We ran r2SCAN+rVV10 on a surface Zn atom (bonded to 3 O, and to O of the adsorbate; 1.4 Å below the adsorbate-free surface's top heavy atom) beside intact adsorbed acetylacetone (enol) on hydroxylated (0001) surface of wurtzite ZnO with 5.6 bridging OH groups per nm² (areal coverage of 0.92 per square nanometer) (remark: the slab has an unscreened polarization field; at best metastable, as a reacted form is lower; a bond of the surface opens) and found that its shortest bond length Zn-O is 1.94 Å, its longest bond length Zn-O is 1.97 Å and its bond length Zn-O (to the adsorbate) is 2.08 Å.